DFT results

crystal, symmetry, functional, computed band gap [eV]
Pb4Zr3TiO12 (PZT 75/25), R3c, HSE, 3.98